First-principles data

Formula	Space group	Theory	Electronic density of states at the Fermi level N(E_F) [per eV per atom]
La2Ni3PtSn4	P-4m2	DFT (r2SCAN)	0.61